{"compound": "HfO2/SiO2/strained-Si0.75Ge0.25(001) stack (Si in-plane lattice parameter)", "system": "O atom (bonded to 2 Si at 1.59 to 1.66 Å with an angle of 150°; 2.5 Å from the defect's centre; 1.0 Å into the amorphous SiO2 from the Si0.75Ge0.25/SiO2 interface at the channel's upper face) at an O vacancy with added F (charge -1; 0.6 Å into the amorphous SiO2 from the Si0.75Ge0.25/SiO2 interface at the channel's upper face) in a stack", "method": "HSE06 ΔSCF", "remark": "atoms' shifts narrowly missed their lab check; one small model of the interface; the alloy is an ordered stand-in", "O 1s BE shift vs. the mean BE inside defect-free a-SiO2 on the channel's top surface [eV]": -1.00}
{"compound": "gaseous triazole", "system": "name: 1,2,4-triazole", "method": "G0W0@ωB97X-D3(BJ)//ωB97X-D3(BJ)", "remark": "not checked against measurements", "ionization energy of occupied level 9, counted from the highest, degenerate levels grouped [eV]": 20.6, "ionization energy of occupied level 10, counted from the highest, degenerate levels grouped [eV]": 21.3, "ionization energy of occupied level 11, counted from the highest, degenerate levels grouped [eV]": 26.4, "ionization energy of occupied level 12, counted from the highest, degenerate levels grouped [eV]": 28.0, "ionization energy of occupied level 13, counted from the highest, degenerate levels grouped [eV]": 33.1}
{"compound": "BeSe", "space_group": "F-43m", "system": "under uniaxial tension along [100], all other stress components relaxed", "method": "r²SCAN", "remark": "past the first instability in r2SCAN", "true stress σ at a tensile strain of 45% [GPa]": 36.2, "true stress σ at a tensile strain of 47.5% [GPa]": 36.5, "true stress σ at a tensile strain of 50% [GPa]": 36.7, "true stress σ at a tensile strain of 52.5% [GPa]": 36.6, "true stress σ at a tensile strain of 55% [GPa]": 36.4, "true stress σ at a tensile strain of 57.5% [GPa]": 35.9}
{"compound": "amorphous gallium-zinc oxide (1:2 Ga:Zn)", "system": "Zn atom (bonded to 4 O; 3.38 Å from the defect) at an O vacancy (charge 0; the missing O was bonded to 3 Ga and 1 Zn; nearest metals Ga at 1.6 Å, Ga at 1.7 Å, Ga at 2.1 Å, Zn at 2.4 Å and Ga at 3.1 Å)", "method": "r²SCAN", "remark": "not checked against measurements; a learned potential made the glass; with the core hole its sign may differ", "initial-state ΔBE(Zn 1s) vs. the Zn mean in the defect-free film [eV]": -0.20, "initial-state Zn 1s core-level shift (CLS) from the same atom's binding energy in the pristine structure [eV]": 0.12}